Computed values

Task: estimate the MS0 result for Zr2FePtAs2 in I-42d (remark: doubtful: it includes the strain energy of another functional's geometry).
Answer: ΔHf -0.90 eV atom⁻¹

Task: estimate the HSE06 result for Zr2Sc2N3(001) in C2/m, monoclinic (film 10.9 angstroms in thickness).
Answer: computed VBM–CBM gap 0.00 eV